{"formula": "one In atom on free-standing monolayer 1H-TaS2 with one S vacancy in the upper face", "xc": "rev-vdW-DF2", "remark": "the same calculation in r2SCAN+rVV10 missed its lab check; a site away from the opening is lower", "E_b at the lowest-energy site, relative to the free atom (positive = bound) [eV]": 2.74, "energy at the most stable site relative to bulk In [eV]": -0.31, "energy at the most stable site relative to an adatom on the pristine sheet [eV]": 0.45}
{"formula": "Cu", "sg": "Fm-3m", "case": "W-Cl pair (W on Cu's site and Cl on Cu's site), 108-site supercell, 2.47 Å apart, on lattice sites 2.53 Å apart, sharing 4 host neighbours", "xc": "DFT-r2SCAN", "remark": "this method missed its lab check on indium's pairs in Cu and Ag", "binding energy (positive for attraction) [eV]": -0.080}
{"formula": "one Sb atom on free-standing monolayer 1H-MoTe2 with one Te vacancy in the upper face", "xc": "rev-vdW-DF2 on r2SCAN+rVV10 geometries", "remark": "the same calculation in r2SCAN+rVV10 missed its lab check", "E_b at the lowest-energy site, relative to the free atom (positive = bound) [eV]": 4.10, "transition-state energy relative to the isolated atom, for passage through the sheet [eV]": 1.27, "energy at the most stable site relative to an adatom on the pristine sheet [eV]": -3.52, "energy of the penetration transition state referenced to the adatom on the pristine sheet [eV]": 1.84}
{"formula": "Ir adatom on free-standing graphene with a divacancy having 4 edge C atoms substituted by O", "xc": "r2SCAN+rVV10", "remark": "this method missed its lab check; a lower state that displaces an atom of the sheet isn't counted", "E_b at the lowest-energy site, relative to the free atom (positive = bound) [eV]": 2.78, "energy at the most stable site relative to bulk Ir [eV]": 4.81, "energy at the most stable site relative to an adatom on the pristine sheet [eV]": -1.59}
{"formula": "one Al atom on free-standing pristine monolayer InSe", "xc": "r2SCAN+rVV10", "remark": "this method missed its lab check; may not be converged", "E_b at the lowest-energy site, relative to the free atom (positive = bound) [eV]": 1.07, "transition-state energy relative to the isolated atom, for passage through the sheet [eV]": -0.37, "energy at the most stable site relative to bulk Al [eV]": 2.67, "energy at the through-sheet saddle point with respect to bulk aluminum [eV]": 3.36}
{"formula": "one Bi atom on free-standing graphene with a divacancy rebuilt as three pentagons and three heptagons", "xc": "r2SCAN+rVV10", "remark": "this method missed its lab check", "E_b at the lowest-energy site, relative to the free atom (positive = bound) [eV]": 0.71, "transition-state energy relative to the isolated atom, for passage through the sheet [eV]": 7.88, "energy at the most stable site relative to bulk Bi [eV]": 1.83, "energy at the through-sheet saddle point with respect to bulk bismuth [eV]": 10.42, "energy at the most stable site relative to an adatom on the pristine sheet [eV]": -0.54, "energy of the penetration transition state referenced to the adatom on the pristine sheet [eV]": 8.05}
{"formula": "one Cl atom on unsupported monolayer graphene containing a six-atom ring vacancy with substitutional N at its 6 edge sites", "xc": "HSE06-D3(BJ) on r2SCAN+rVV10 geometries", "remark": "barely checked against measurements", "E_b (most stable site, vs. free atom, positive when bound) [eV]": 0.44, "energy relative to ½ Cl2 (at its deepest site) [eV]": 0.87}
{"formula": "one Fe atom on free-standing monolayer 1H-MoS2 with a vacancy of one Mo and three of its S neighbours (cut from the upper face)", "xc": "r2SCAN+rVV10", "remark": "this method missed its lab check", "E_b at the lowest-energy site, relative to the free atom (positive = bound) [eV]": 5.45, "energy at the most stable site relative to bulk Fe [eV]": -0.57, "energy at the most stable site relative to an adatom on the pristine sheet [eV]": -3.38}
{"formula": "one lead atom on a suspended hexagonal BN single layer with a four-atom nanopore centred on a missing N site, its three neighbours also missing", "xc": "r2SCAN+rVV10", "remark": "this method missed its lab check", "E_b at the lowest-energy site, relative to the free atom (positive = bound) [eV]": 6.29, "transition-state energy relative to the isolated atom, for passage through the sheet [eV]": -6.22, "energy at the most stable site relative to bulk Pb [eV]": -3.19, "energy at the through-sheet saddle point with respect to bulk lead [eV]": -3.12, "energy at the most stable site relative to an adatom on the pristine sheet [eV]": -5.76, "energy of the penetration transition state referenced to the adatom on the pristine sheet [eV]": -5.69}
{"formula": "one Ga adatom on unsupported monolayer graphene bearing a divacancy in the 555-777 configuration", "xc": "RPBE on r2SCAN+rVV10 geometries", "remark": "the same calculation in r2SCAN+rVV10 missed its lab check", "E_b at the lowest-energy site, relative to the free atom (positive = bound) [eV]": 1.82, "transition-state energy relative to the isolated atom, for passage through the sheet [eV]": 3.90, "energy at the most stable site relative to an adatom on the pristine sheet [eV]": -1.34, "energy of the penetration transition state referenced to the adatom on the pristine sheet [eV]": 4.38}
{"formula": "isolated Al atom on defective free-standing ML 1H-WSe2 (one V_Se, upper Se sublayer)", "xc": "rev-vdW-DF2 on r2SCAN+rVV10 geometries", "remark": "the same calculation in r2SCAN+rVV10 missed its lab check", "E_b at the lowest-energy site, relative to the free atom (positive = bound) [eV]": 2.41, "transition-state energy relative to the isolated atom, for passage through the sheet [eV]": 0.76, "energy at the most stable site relative to an adatom on the pristine sheet [eV]": -1.52, "energy of the penetration transition state referenced to the adatom on the pristine sheet [eV]": 1.65}
{"formula": "one Fe atom on a free-standing 1H-WSe2 monolayer with an Se tetravacancy, two adjacent sites vacant in both the top and bottom faces", "xc": "rev-vdW-DF2 on r2SCAN+rVV10 geometries", "remark": "the same calculation in r2SCAN+rVV10 missed its lab check", "E_b at the lowest-energy site, relative to the free atom (positive = bound) [eV]": 4.09, "transition-state energy relative to the isolated atom, for passage through the sheet [eV]": -3.43, "energy at the most stable site relative to an adatom on the pristine sheet [eV]": -2.55, "energy of the penetration transition state referenced to the adatom on the pristine sheet [eV]": -1.90}